Computed values

Within r²SCAN, monoclinic Cd$_{4}$HgTe$_{5}$(010) surface (Cm) (4.6 Å slab) is found to have an electron affinity of 3.38 eV.
Within r²SCAN, monoclinic NaLiZnO$_{2}$(100) surface (C2/m) (5.3 Å slab) is found to have an electron affinity of 1.60 eV.
A (10-10) film of LiLaAg2P2 (about 15 Å thick (on the ordered crystal's own axes)) was studied in r²SCAN, where its electron affinity equals 4.35 eV.
Within TPSS, a nanosheet of trigonal PoSbBr (P3m1) (1L) (remark: doubtful) is found to have an electron affinity of 5.13 eV.
Within HSE06, hexagonal SiSn(11$\bar{2}$0) surface (P6$_{3}$mc) (slab thickness 4.2 Å, H-passivated) is found to have an electron affinity of 2.45 eV.
Within rVV10, a nanosheet of monoclinic SbSeO (C2) (4 layers thick) is found to have an electron affinity of 4.05 eV.
The (100) surface of MgCd2Hg2S5 (I-4m2) (6.2 Å film) was studied in HSE06, where its electron affinity equals 4.03 eV.
Within r²SCAN, a sheet of In2SSe2 is found to have an electron affinity of 4.42 eV.
A nanosheet of rhombohedral Ag$_{2}$MoBr$_{6}$ (R$\bar{3}$) (1L) was studied in HSE06 (remark: doubtful), where its electron affinity equals 6.48 eV.
monoclinic SrCuBiS$_{3}$(010) surface (P2$_{1}$/m) (7.9 Å slab) was studied in optB86b-vdW, where its electron affinity equals 3.33 eV.
monoclinic Si$_{2}$CGe(100) surface (C2) (12.0 Å slab) was studied in HSE06, where its electron affinity equals 4.59 eV.
A sheet of CuS2C2O6F6 (P-1) (2 layers) was studied in HISS, where its electron affinity equals 4.21 eV.
The (11-20) surface of In2AlNAs2 (P3m1) (5.9 Å film) was studied in PBEsol, where its electron affinity equals 4.54 eV.
orthorhombic YCuS$_{2}$(001) surface (P2$_{1}$2$_{1}$2$_{1}$) (6.2 Å slab) was studied in LDA, where its electron affinity equals 4.20 eV.
Within r²SCAN, the (010) ordered In₀.₂Ga₀.₂Al₀.₆P surface (Imm2, orthorhombic) (7.8 Å thin film) is found to have an electron affinity of 4.14 eV.
monoclinic Cd$_{3}$ZnSe$_{3}$Te(010) surface (Cm) (10.7 Å slab) was studied in r²SCAN+rVV10, where its electron affinity equals 4.07 eV.